Computed values

With PBE, we obtain for LaY3Al4O12 [Im-3m] a hole effective mass mh* harmonically averaged over directions of 0.783 m_0.